Calculated properties

Calculations on Bi incorporated on the Sn sublattice in Pd₅Sn₂ (space group C2/c) (1/8 substitution) with MACE-MPA-0 (machine-learned potential) yield a substitutional energy of 0.79 eV.
With HISS, we obtain for a (010) slab of YWO₄ (space group C2/c) (5.5-Å-thick slab) (remark: doubtful: the cell's symmetry or starting geometry may have kept it from a lower structure) a computed bandgap of 0.00 eV.
With r2SCAN+SOC, we obtain for Sr4Zn2AlSi5 (space group P-6m2) a DOS within ~0.4 eV of EF of 0.354 states/eV per atom.
Calculations on a (10-10) slab of CmCl₃ (space group P6₃/m) (6.4-Å-thick slab) with HSE12 yield a magnetic moment of 1.75 μB/atom.
Calculations on a (001) slab of Rb₂PdH₂ (space group I4/mmm) (19.0-Å-thick slab) with HISS (remark: doubtful: it includes the strain energy of another functional's geometry) yield a surface energy of 0.10 J/m^2.
Calculations on a neutral As-on-In antisite (site 2 of 2) in InGaAsSb (space group P1) (32-atom cell) with LC-ωPBE+SOC (remark: doubtful: the result may have an error that comes from the set-up or the analysis) yield a computed width of the largest electronic gap close to EF of 3.619 eV and a computed gap between the highest occupied and lowest unoccupied levels of 3.619 eV.
With r²SCAN, we obtain for a (110) slab of La₂BiTe (space group I4₁/amd) (9.2-Å-thick slab) a DOS within ~0.2 eV of EF of 0.596 states/eV per atom.
With r²SCAN, we obtain for the (10-10) surface of FeNi2 (space group P-62m) (11.7 Å film) a WF of 4.77 eV.
With vdW-DF-cx, we obtain for A15 Cr₃Rh a DOS within ~0.4 eV of EF of 1.422 states/eV per atom.
Calculations on ordered OsSi₀.₅Ge₀.₅ (space group P2₁) with evGW0@PBEsol yield a median of the optical transition energies of 3.605 eV.
Calculations on a neutral Ni vacancy in NiAuIn₄ (space group P4/mmm) (supercell size: 24 atoms, reference: pure elements) with r²SCAN yield a defect formation enthalpy ΔHf of 0.96 eV.
Calculations on ordered In₀.₄Al₀.₆N (space group I-4m2) with HSE06 yield a computed width of the largest electronic gap close to EF of 2.625 eV and a computed gap between the highest occupied and lowest unoccupied levels of 2.625 eV.
Calculations on wolframite-type indium orthoniobate with HSE03 yield a computed smallest direct gap of 4.773 eV.
With HSE06, we obtain for the (010) surface of MgCdSe2 (space group Cm) (6.4 Å film) a surface energy of 0.42 J/m^2.
Calculations on Hf incorporated on the In sublattice (site 1 of 5) in In₅AlAs₂Sb₄ (space group Pm) (1/10 substitution) with HISS (remark: doubtful) yield a net spin magnetic moment per cell of 0.500 μ_B and a maximum local spin moment of 0.202 μ_B.
With LDA, we obtain for the (010) surface of Pb2SnS3 (space group Pmmn) (18.6 Å film) an electron affinity χ of 3.56 eV.